First-principles data

PBE, unrelaxed run on Mn5Co3As2 (manganese cobalt arsenide) [P42/mmc] finished: PBE average altermagnetic splitting = 0.045 eV, maximum altermagnetic spin splitting (PBE) = 0.38 eV, PBE transport spin polarisation along the most favourable direction = 7 %, largest on-site moment m_max in GGA-PBE = 3.34 μB